{"formula": "Mg4NiAu2", "sg": "R-3m", "case": "(10-10) surface, 3.9 Å film", "xc": "LDA", "D(E) averaged from about 0.2 eV below to about 0.2 eV above EF [states/eV per atom]": 0.459}
{"formula": "Nb3WMo2", "case": "(001) film, about 14 Å thick ({110} on the underlying cubic axes)", "xc": "HSE06", "D(E) averaged from about 0.2 eV below to about 0.2 eV above EF [states/eV per atom]": 0.702}
{"formula": "(110) ordered CoGa₀.₈Al₀.₂ surface", "sg": "P4/mmm", "case": "slab thickness = 6.0 Å", "xc": "LDA", "D(E) averaged from about 0.2 eV below to about 0.2 eV above EF [states/eV per atom]": 0.937}
{"formula": "(010) intermetallic SrCaAuZn surface", "sg": "Amm2", "case": "slab thickness = 6.5 Å", "xc": "PBEsol", "D(E) averaged from about 0.2 eV below to about 0.2 eV above EF [states/eV per atom]": 0.734}
{"formula": "LaPtRhGe₂ (lanthanum platinum rhodium germanide)", "case": "thin film exposing the (100) face, around 8 Å in thickness, indices relative to the ordered structure's axes, outermost Pt exchanged for Ru", "xc": "r2SCAN", "D(E) averaged from about 0.2 eV below to about 0.2 eV above EF [states/eV per atom]": 0.481}
{"formula": "TiCoAs (titanium cobalt arsenide)", "sg": "Pnma", "case": "(010) face, slab thickness = 7.3 Å", "xc": "PBEsol", "D(E) averaged from about 0.2 eV below to about 0.2 eV above EF [states/eV per atom]": 0.882}
{"formula": "(010) intermetallic Ba₂IrPdIn₄ surface", "sg": "Amm2", "case": "slab thickness = 9.0 Å", "xc": "r²SCAN+D3(BJ)-ATM", "D(E) averaged from about 0.2 eV below to about 0.2 eV above EF [states/eV per atom]": 0.494}
{"formula": "LaPd2GaGe", "sg": "P4/nmm", "case": "(100) surface, 4.3 Å film", "xc": "rev-vdW-DF2", "D(E) averaged from about 0.2 eV below to about 0.2 eV above EF [states/eV per atom]": 0.648}
{"formula": "MnPt₇Si₂ (manganese platinum silicide)", "sg": "I4/mmm", "case": "(100) face, slab thickness = 3.9 Å", "xc": "HSE12s", "remark": "not the ground state", "D(E) averaged from about 0.2 eV below to about 0.2 eV above EF [states/eV per atom]": 0.286, "spin polarization near EF [%]": -8.95, "largest atomic spin magnetic moment [μB]": 4.560}
{"formula": "UPt", "sg": "Cmcm", "case": "(001) surface, 9.9 Å film", "xc": "BEEF-vdW", "D(E) averaged from about 0.2 eV below to about 0.2 eV above EF [states/eV per atom]": 2.173, "spin polarization near EF [%]": 46.71, "largest atomic spin magnetic moment [μB]": 2.279}
{"formula": "Ta₂NbP₃ (tantalum niobium phosphide)", "sg": "R32", "case": "(10-10) face, slab thickness = 8.2 Å", "xc": "r2SCAN", "remark": "doubtful: the average over energy may be far from the value at the Fermi level itself, and can even change the other way", "D(E) averaged from about 0.2 eV below to about 0.2 eV above EF [states/eV per atom]": 0.410}
{"formula": "(100) intermetallic Mg₄PtCu surface", "sg": "I422", "case": "slab thickness = 6.4 Å", "xc": "HSE12s", "remark": "doubtful", "D(E) averaged from about 0.2 eV below to about 0.2 eV above EF [states/eV per atom]": 0.339}
{"formula": "(010) intermetallic TiRu₆Al₅ surface", "sg": "Cmmm", "case": "slab thickness = 6.3 Å", "xc": "r²SCAN+SOC", "D(E) averaged from about 0.2 eV below to about 0.2 eV above EF [states/eV per atom]": 0.827}
{"formula": "TaTiSi2", "case": "(11-20) film, about 7 Å thick ({110} on the underlying cubic axes)", "xc": "r²SCAN+rVV10", "D(E) averaged from about 0.2 eV below to about 0.2 eV above EF [states/eV per atom]": 0.690}
{"formula": "(110) intermetallic Ta₂WAl surface", "sg": "P4/mmm", "case": "slab thickness = 7.0 Å", "xc": "HSE06", "D(E) averaged from about 0.2 eV below to about 0.2 eV above EF [states/eV per atom]": 0.560}
{"formula": "(001) intermetallic YZn₃ surface", "sg": "Pnma", "case": "slab thickness = 5.0 Å", "xc": "PBEsol", "D(E) averaged from about 0.2 eV below to about 0.2 eV above EF [states/eV per atom]": 0.914}
{"formula": "intermetallic YPtPdIn", "case": "thin film exposing the (110) face, thickness of about 12 Å, with substitution of the outermost In by Ga", "xc": "HISS", "D(E) averaged from about 0.2 eV below to about 0.2 eV above EF [states/eV per atom]": 0.474}
{"formula": "Ta₃B₂ (tantalum boride)", "case": "thin film exposing the (101) face, thickness of about 9 Å, with substitution of the outermost Ta by Nb", "xc": "r2SCAN", "D(E) averaged from about 0.2 eV below to about 0.2 eV above EF [states/eV per atom]": 0.442}
{"formula": "intermetallic Zr₂RhAu₆", "sg": "C2/m", "xc": "HSE06", "D(E) averaged from about 0.2 eV below to about 0.2 eV above EF [states/eV per atom]": 0.302}
{"formula": "EuIr₂Si₂ (europium iridium silicide)", "sg": "I4/mmm", "xc": "PBEsol", "D(E) averaged from about 0.2 eV below to about 0.2 eV above EF [states/eV per atom]": 0.940, "spin polarization near EF [%]": 65.58, "largest atomic spin magnetic moment [μB]": 6.633}
{"formula": "Co₂TlSe₂ (cobalt thallium selenide)", "sg": "I4/mmm", "case": "(101) face, slab thickness = 7.3 Å", "xc": "LDA", "D(E) averaged from about 0.2 eV below to about 0.2 eV above EF [states/eV per atom]": 0.640, "largest atomic spin magnetic moment [μB]": 0.001}
{"formula": "Sr₃RhN₃ (strontium rhodium nitride)", "sg": "P6₃/m", "case": "(0001) face, slab thickness = 5.3 Å", "xc": "PBEsol", "D(E) averaged from about 0.2 eV below to about 0.2 eV above EF [states/eV per atom]": 1.246}
{"formula": "(110) intermetallic PdNiZnIn surface", "sg": "F-43m", "case": "slab thickness = 6.5 Å", "xc": "vdW-DF-cx", "D(E) averaged from about 0.2 eV below to about 0.2 eV above EF [states/eV per atom]": 0.514}
{"formula": "Sr2AuIn3", "sg": "Cm", "xc": "HSE12", "D(E) averaged from about 0.2 eV below to about 0.2 eV above EF [states/eV per atom]": 0.371}
{"formula": "(11-20) intermetallic Mo₂Ru₄CuAl surface", "sg": "R-3m", "case": "slab thickness = 6.4 Å", "xc": "r2SCAN", "D(E) averaged from about 0.2 eV below to about 0.2 eV above EF [states/eV per atom]": 0.777}
{"formula": "TaMoS₃Te", "sg": "P2/m", "case": "freestanding sheet, 2 layers thick", "xc": "r²SCAN+rVV10", "D(E) averaged from about 0.2 eV below to about 0.2 eV above EF [states/eV per atom]": 0.488}
{"formula": "Co4PtNi2", "sg": "R3m", "case": "(11-20) surface, 6.4 Å film", "xc": "EV93", "D(E) averaged from about 0.2 eV below to about 0.2 eV above EF [states/eV per atom]": 1.095, "largest atomic spin magnetic moment [μB]": 1.999}
{"formula": "VS", "sg": "P-6m2", "xc": "HSE06", "D(E) averaged from about 0.2 eV below to about 0.2 eV above EF [states/eV per atom]": 0.549, "mean magnitude of the group velocity on the Fermi surface [10⁵ m/s]": 4.588}
{"formula": "CdSn4Te5", "sg": "I4", "case": "(110) surface, 13.9 Å film", "xc": "PBEsol", "D(E) averaged from about 0.2 eV below to about 0.2 eV above EF [states/eV per atom]": 0.111}
{"formula": "intermetallic BaAu₅", "sg": "P6/mmm", "xc": "optPBE-vdW", "D(E) averaged from about 0.2 eV below to about 0.2 eV above EF [states/eV per atom]": 0.382}
{"formula": "Ti₃Zn₂O (titanium zinc oxide)", "case": "thin film exposing the (001) face, around 8 Å in thickness, indices relative to the ordered structure's axes, outermost Ti exchanged for Cr", "xc": "HSE06", "D(E) averaged from about 0.2 eV below to about 0.2 eV above EF [states/eV per atom]": 0.326, "spin polarization near EF [%]": 7.86, "largest atomic spin magnetic moment [μB]": 3.455}
{"formula": "(110) zircon-type YbVO₄ surface", "case": "slab thickness = 9.9 Å", "xc": "PBEsol", "D(E) averaged from about 0.2 eV below to about 0.2 eV above EF [states/eV per atom]": 1.432, "spin polarization near EF [%]": -99.61, "largest atomic spin magnetic moment [μB]": 0.820}